crystal	system	theory	remark	result
CdF₂ surface with (111) orientation	ligand transfer F* + BCl3 → Cl* + BFCl2, which hands Cl to a top Cd atom (originally bonded to 7 F), surface area of 1.50 nm² per cell	ωB97M-V//r2SCAN+rVV10	r2SCAN+rVV10 missed its lab check on barriers; a barrierless path may exist; the saddle may be that of another motion	reaction barrier with respect to the adsorbed reactant 0.17 eV; transition-state energy vs. reactants at infinite separation -1.39 eV; Ea,rev (from the adsorbed products) 0.30 eV
hydroxylated wurtzite ZnO(10-10), with 3.0 terminal OH, 3.0 bridging OH and 3.0 H2O per nm²	reaction O-H* + MoO2Cl2 → O-MoO2Cl* + HCl (first ligand exchange), in-plane supercell area of 1.34 nm²	r2SCAN+rVV10	this method missed its lab check on barriers; other bonds change too	ΔE‡ relative to the adsorbed reactants 0.60 eV; relative energy of the TS (separated reactants = 0) -0.74 eV; reverse barrier (from the adsorbed state) 0.52 eV; overall energy barrier including desorption (largest rise from any state to a subsequent one) 0.83 eV
stepped Si(001)-(2×1) (rebonded SB steps, otherwise clean)	reaction Br* + H* → HBr(g) (recombinative desorption) at the two atoms of the upper terrace's last dimer (Ge-Br and Ge-H), A = 4.73 nm² per surface cell	rev-vdW-DF2//r2SCAN+rVV10	r2SCAN+rVV10 missed its lab check on barriers; a structure isn't fully relaxed; no saddle was found; the steps were kept buckled, though a level form with spins is lower in some methods	energy barrier 1.78 eV
otherwise uncovered (110) surface of GaAs	reaction SH* → S* + H* (decomposition of an adsorbed fragment; the group's H moves to a surface As atom that is bonded to its site) at two bonded surface atoms (Ga-SH and As-H), A = 1.35 nm² per surface cell	rev-vdW-DF2//r2SCAN+rVV10	r2SCAN+rVV10 missed its lab check on barriers	energy barrier 1.83 eV; reverse barrier 0.67 eV
β-Si3N4(0001) with 6.0 NH2 and 6.0 NH per nm²	reaction N-SiI3* + NH3 → N-SiI2(NH2)* + HI (co-reactant's ligand exchange; following N-H* + SiI4 → N-SiI3* + HI; the grafted Si is bonded to one NH of the surface), 1.50 nm² cell	r2SCAN+rVV10	this method missed its lab check on barriers	ΔE‡ relative to the adsorbed reactants 0.61 eV; relative energy of the TS (separated reactants = 0) 0.09 eV; reverse activation barrier from an intermediate 0.87 eV; overall energy barrier including desorption (largest rise from any state to a subsequent one) 0.90 eV
Si(100)(2×1) with two H atoms per dimer (one on each Si)	etch step (*Si)2(*SiH)SiH + HCl(g) → (*Si)2SiHCl + *SiH2 (HCl breaking the Si-Si dimer bond; biaxially strained by +2%), simulation cell of 1.23 nm²	RPBE//r2SCAN+rVV10	r2SCAN+rVV10 missed its lab check on barriers	reaction barrier measured from the adsorbed initial state 1.44 eV
(101) face of α-cristobalite (SiO₂) bearing 4.9 single silanols (≡Si–OH) per square nanometre	reaction O-AlMeCl* + H2O → O-AlMe(OH)* + HCl (co-reactant's ligand exchange; following O-H* + AlMe2Cl → O-AlMeCl* + CH4; the grafted Al is bonded to one O and one OH of the surface), in-plane supercell area of 1.63 nm²	r2SCAN+rVV10	this method missed its lab check on barriers; a higher saddle may lie on the way	ΔE‡ relative to the adsorbed reactants 1.29 eV; relative energy of the TS (separated reactants = 0) 0.14 eV; reverse activation barrier from an intermediate 0.36 eV
bare bixbyite In2O3(111)	etch step *OH + *OH → *O + H2O(g) (H2O forming from OH and a neighbouring OH; once the site has reacted with 2 HF), 1.78 nm² cell	HSE06-D3(BJ)//r2SCAN+rVV10	not checked against measurements; the initial surface may have a lower form	activation energy Ea 1.51 eV
a-Na₂Si₂O₅	reaction Na-O + NH3 → Na-NH2 + H-O of one molecule with one Na-O bond, at the bond with the lowest-energy activated complex found	r2SCAN+rVV10	barely checked against measurements; a learned potential made the glass; probably about 0.2 eV too low, to judge by coupled cluster on molecules; the search is unsure in glasses with a metal	reaction barrier measured from the molecule's most stable state beside the bond 0.98 eV
a-GeS₂	reaction S-S + H2 → S-H + H-S of one molecule with one S-S bond, at the bond with the lowest-energy activated complex found	rev-vdW-DF2 on r2SCAN+rVV10 geometries	barely checked against measurements; a learned potential made the glass; probably about 0.2 eV too low, to judge by coupled cluster on molecules	reaction barrier measured from the molecule's most stable state beside the bond 1.99 eV
Ge(100)-(2×1) with H-Ge-Ge-H surface dimers	reaction Ge-H* + AlCl3 → Ge-Cl* + AlHCl2 (ligand's swap with surface hydrogen), A = 1.28 nm² per surface cell	ωB97M-V//r2SCAN+rVV10 with a CCSD(T) cluster correction	not checked against measurements	activation energy with respect to the adsorbed reactant 1.03 eV; saddle-point energy relative to the separated reactants 0.15 eV; activation energy of the reverse reaction starting from the adsorbed products 0.48 eV; overall energy barrier including desorption (largest rise from any state to a later one) 1.66 eV
otherwise hydrogen-terminated diamond(111)	reaction H(g) + SiH2Cl* → SiH2* + HCl(g) (abstraction by a radical) at a surface C atom, with an H-terminated C neighbour, 0.88 nm² supercell	r2SCAN+rVV10	this method missed its lab check on barriers	activation energy with respect to the adsorbed reactant 0.43 eV; saddle-point energy relative to the separated reactants 0.32 eV; activation energy of the reverse reaction starting from the adsorbed products 0.51 eV; overall energy barrier including desorption (largest rise from any state to a later one) 0.43 eV
clean Si(001)-2×1 at an in-plane strain of +3.0%	reaction S (adatom) + Si (top layer) → S (top layer) + Si (adatom) (an adatom's exchange into the top layer), A = 2.51 nm² per surface cell	RPBE//r2SCAN+rVV10	not checked against measurements; a bare dimer is flat rather than buckled in some state; a lower path may exist; a structure isn't fully relaxed; on this stretched face a flat dimer may be lower	kinetic barrier, largest minimum-to-TS energy rise 2.18 eV; reverse barrier 0.97 eV
LiF surface with (100) orientation	ligand transfer F* + Al(CH3)2(OCH3) → OCH3* + AlF(CH3)2, which hands OCH3 to a top Li atom (originally bonded to 5 F), surface area of 1.18 nm² per cell	rev-vdW-DF2//r2SCAN+rVV10	r2SCAN+rVV10 missed its lab check on barriers; a lower path may exist	reaction barrier with respect to the adsorbed reactant 1.36 eV; transition-state energy vs. reactants at infinite separation 0.09 eV; Ea,rev (from the adsorbed products) 0.77 eV; overall barrier including desorption (largest rise from any state to a later one) 1.71 eV
GaF3(01-12) with one added GaF3 unit	ligand transfer F* + Si(CH3)4 → CH3* + SiF(CH3)3, which hands CH3 to the added Ga atom (originally bonded to 6 F), 2.01 nm² cell	rev-vdW-DF2//r2SCAN+rVV10	r2SCAN+rVV10 missed its lab check on barriers; a higher saddle may lie on the way; a surface atom is also pulled from its site; the barrier may be largely the molecule's release from another site; the saddle covers only part of the step; the saddle may be that of another motion	reaction barrier with respect to the adsorbed reactant 1.20 eV; transition-state energy vs. reactants at infinite separation 0.34 eV; Ea,rev (from the adsorbed products) 2.46 eV
otherwise H-covered 3C-SiC(001)-2×1	reaction C2H4(g) → C2H4* (addition to dangling bonds; one C atom bonds to the bare site) at a bare Si atom, with an H-terminated Si neighbour, 1.52 nm² supercell	HSE06-D3(BJ)//r2SCAN+rVV10	r2SCAN+rVV10 missed its lab check on barriers	activation energy with respect to the adsorbed reactant 0.03 eV; saddle-point energy relative to the separated reactants -0.23 eV; reverse barrier 0.77 eV; maximum uphill energy along the reaction pathway, from any state to any later one 0.03 eV
(0001) surface of α-Al₂O₃, hydroxylated with 15.3 bridging OH per nm²	reaction O-H* + SiMe(NMe2)3 → O-SiMe(NMe2)2* + HNMe2 (first ligand exchange), in-plane supercell area of 1.37 nm²	r2SCAN+rVV10	this method missed its lab check on barriers	ΔE‡ relative to the adsorbed reactants 2.11 eV; relative energy of the TS (separated reactants = 0) 1.27 eV; Ea,rev (from adsorbed products) 2.52 eV; overall energy barrier including desorption (largest rise from any state to a subsequent one) 2.11 eV
InF₃ surface with (011̄2) orientation	ligand transfer F* + TiCl4 → Cl* + TiFCl3, which hands Cl to a top In atom (originally bonded to 6 F; already with 2 Cl in place of as many F), surface area of 1.17 nm² per cell	HSE06-D3(BJ)//r2SCAN+rVV10	r2SCAN+rVV10 missed its lab check on barriers; a lower path may exist; no saddle was found; the ligand ends on another atom	reaction barrier with respect to the adsorbed reactant 1.54 eV
amorphous InGaZnO₄ with 6.9 OH/nm²	reaction O-Zr(C5H5)(NMe2)2* + H2O → O-Zr(C5H5)(NMe2)(OH)* + HNMe2 (co-reactant's ligand exchange; following O-H* + ZrCp(NMe2)3 → O-Zr(C5H5)(NMe2)2* + HNMe2; the grafted Zr is bonded to two O of the surface), A = 1.16 nm² per surface cell	HSE06-D3(BJ)//r2SCAN+rVV10	r2SCAN+rVV10 missed its lab check on barriers; a higher saddle may lie on the way; a lower path may exist; one patch of a glass that a learned potential made; the saddle may be that of another motion	activation energy with respect to the adsorbed reactant 0.79 eV; saddle-point energy relative to the separated reactants -0.13 eV; activation energy of the reverse reaction starting from the adsorbed products 0.92 eV
amorphous La2Si2O7	reaction Si-O + HF → Si-F + H-O of one molecule with one Si-O bond, at one 1.61 Å bond picked for a low transition state, with the attacked Si bonded to 4 O, and the leaving O to 1 Si and 2 La at angles of 121° and 125° to the bond	rev-vdW-DF2 on r2SCAN+rVV10 geometries	barely checked against measurements; a learned potential made the glass; other bonds change too; probably about 0.2 eV too low, to judge by coupled cluster on molecules; the search is unsure in glasses with a metal; includes the molecule's move from another atom, where it may react more easily; next to no barrier is left with zero-point energy; the attacked bond doesn't fully break	reaction barrier measured from the molecule's most stable state beside the bond 0.01 eV
otherwise clean GaP(001)-2×4 with mixed dimers	reaction AsH2C(CH3)3(g) + CH3* → AsHC(CH3)3* + CH4(g) (exchange with a surface group; the molecule's H atom bonds to the surface group's C atom, and the rest of the molecule stays on the surface) at a surface Ga atom, a neighbouring P bears H, 2.36 nm² cell	HSE06-D3(BJ)//r2SCAN+rVV10	not checked against measurements; the barrier may be largely the molecule's release from another site	ΔE‡ relative to the adsorbed reactants 1.95 eV; relative energy of the TS (separated reactants = 0) 0.75 eV; Ea,rev (from adsorbed products) 2.28 eV
clean (010) face of beta-Ga₂O₃	etch step CF3I(g) → CF3 (on 1 O) + I (on 2 Ga), with the surface's Ga-O formed, and Ga-O and Ga-O parted (CF3I breaking its C-I bond), simulation cell of 1.37 nm²	rev-vdW-DF2//r2SCAN+rVV10	not checked against measurements; the surface is metastable, as it has a lower form	reaction barrier measured from the adsorbed initial state 1.48 eV; relative TS energy (separated reactants = 0) 0.62 eV; reverse barrier 3.63 eV
InN(0001) with adsorbed H	reaction AlCH3(g) + H* → AlH(CH3)* (insertion in a surface bond) at a surface In atom, 0.75 ML H coverage, 1.30 nm² surface cell	rev-vdW-DF2//r2SCAN+rVV10	not checked against measurements; a carrier lies partly on the slab's underside	activation energy with respect to the adsorbed reactant 0.55 eV; saddle-point energy relative to the separated reactants -1.81 eV; reverse barrier 0.49 eV
clean GaN(10-10)	reaction NH3(g) → NH2* + H* (dissociative adsorption; NH2 goes to the B atom and H to the N atom) at two bonded surface atoms (bare B and bare N), 1.32 nm² cell	RPBE//r2SCAN+rVV10	r2SCAN+rVV10 missed its lab check on barriers; a higher saddle may lie on the way; the adsorbed state is at another site	activation energy with respect to the adsorbed reactant 1.76 eV